Calculated properties

ScIn2N3 in Immm, neutral In vacancy, 30-atom cell
functional: vdW-DF-C09
remark: doubtful: the moment doesn't fit the electron count, so bands are partly filled on this k-mesh
net μ_spin per cell: 1.605 μB
maximum site-projected spin moment: 0.226 μB

InGaAl2N4 in Amm2, neutral Ga vacancy, 32-atom cell
functional: B3LYP
net μ_spin per cell: 3 μB
maximum site-projected spin moment: 0.529 μB